Computed values

hexagonal ScPtGa [P6̄m2]; HSE; density of states N(E) averaged over approximately EF ± 0.4 eV 0.434 states/eV per atom
tetragonal PtAlO₄ [I4₁md]; HSE (remark: doubtful: the average over energy may be far from the value at the Fermi level itself, and can even change the other way); density of states N(E) averaged over approximately EF ± 0.4 eV 0.393 states/eV per atom
Pt7Ag [Fm-3m], neutral Pt-on-Ag antisite, 32-atom cell; HISS; density of states N(E) averaged over approximately EF ± 0.4 eV 0.923 states/eV per atom
monoclinic Y₅S₆ [C2/m]; DFT-LDA; density of states N(E) averaged over approximately EF ± 0.4 eV 0.351 states/eV per atom
tetragonal La₂Pd₄InGe₃ [P4̄m2], neutral interstitial oxygen atom, 30-atom host supercell; AM05; density of states N(E) averaged over approximately EF ± 0.4 eV 0.522 states/eV per atom
orthorhombic SrCu₂O₃ [Cmmm]; HSE12s; density of states N(E) averaged over approximately EF ± 0.4 eV 0.252 states/eV per atom
trigonal FeCo₇Pd₄ [P3m1]; OFR2; density of states N(E) averaged over approximately EF ± 0.4 eV 0.894 states/eV per atom; electron spin polarization in an energy window around EF -59.78 %; maximum atom-resolved spin moment 2.659 Bohr magnetons
NbRu5NiAl5 [I-4m2], neutral N interstitial, 24-atom cell; HSE; density of states N(E) averaged over approximately EF ± 0.4 eV 0.133 states/eV per atom
hexagonal La₄Zn₃Si₅ [P6̄m2], indium-on-zinc substitution (site 2 of 2), 1 in every 9 substituted; r²SCAN; density of states N(E) averaged over approximately EF ± 0.4 eV 0.404 states/eV per atom
hexagonal LaZnIn [P6₃mc], magnesium-on-zinc substitution, 1 in every 8 substituted; GGA-PBEsol; density of states N(E) averaged over approximately EF ± 0.4 eV 0.449 states/eV per atom
rhombohedral Pt₂Te₃ [R3̄m]; MS-B86bl; density of states N(E) averaged over approximately EF ± 0.4 eV 0.321 states/eV per atom
tetragonal RhPt₁₂In₃ [P4/mmm]; GGA-PBEsol; density of states N(E) averaged over approximately EF ± 0.4 eV 0.904 states/eV per atom
triclinic NiCu₇Zn₄ [P1̄], platinum-on-copper substitution (next to 7 Cu, 2 Ni and 3 Zn), 1 in every 14 substituted; HSE12s; density of states N(E) averaged over approximately EF ± 0.4 eV 0.248 states/eV per atom
monoclinic ordered W₀.₇₅Mo₀.₂₅O₂ [Cm], neutral missing tungsten atom (site 1 of 3), 36-atom host supercell; HSE; density of states N(E) averaged over approximately EF ± 0.4 eV 0.094 states/eV per atom
HfWSi [Pnma]; DFT-LDA; density of states N(E) averaged over approximately EF ± 0.4 eV 0.407 states/eV per atom
Ti2Nb8Ge3Si3 [P1], neutral Ge-on-Nb antisite (site 2 of 4), 32-atom cell; r2SCAN+D3(BJ)-ATM+SOC; density of states N(E) averaged over approximately EF ± 0.4 eV 0.589 states/eV per atom
orthorhombic NaAuGe [Imm2], zinc-on-gold substitution, 1 in every 8 substituted; r2SCAN+SOC; density of states N(E) averaged over approximately EF ± 0.4 eV 0.249 states/eV per atom
orthorhombic LaTi₂B₂ [Fmmm]; GGA-PBEsol; density of states N(E) averaged over approximately EF ± 0.4 eV 0.798 states/eV per atom
HgBa2CuO4 [P4/mmm], neutral Hg-on-Ba antisite, 32-atom cell; vdW-DF-cx; density of states N(E) averaged over approximately EF ± 0.4 eV 0.108 states/eV per atom
tetragonal Sc₅Te₄ [I4/m], neutral tellurium on the scandium site (12-fold site), 27-atom host supercell; mBEEF; density of states N(E) averaged over approximately EF ± 0.4 eV 0.922 states/eV per atom
rhombohedral ordered Hf₀.₅Zr₀.₅Ge [R3̄m], neutral zirconium on the hafnium site, 28-atom host supercell; HSE; density of states N(E) averaged over approximately EF ± 0.4 eV 0.188 states/eV per atom
alpha-Ti₂O₃, iridium-on-titanium substitution, 1 in every 16 substituted; HSE (remark: doubtful: a missing or small moment may come from starting with too little spin, or none); density of states N(E) averaged over approximately EF ± 0.4 eV 0.246 states/eV per atom
tetragonal Hf₂CN [I4₁/amd], sulfur-on-nitrogen substitution, 1 in every 8 substituted; r2SCAN+D3(BJ); density of states N(E) averaged over approximately EF ± 0.4 eV 0.217 states/eV per atom
tetragonal MnFeCo₂Ni₄ [P4mm], silver-on-nickel substitution (next to 4 Co, 4 Fe and 4 Ni), 1 in every 16 substituted; GGA-PBEsol; density of states N(E) averaged over approximately EF ± 0.4 eV 1.106 states/eV per atom; electron spin polarization in an energy window around EF -5.65 %; cell spin magnetic moment 42.19 Bohr magnetons; maximum atom-resolved spin moment 2.879 Bohr magnetons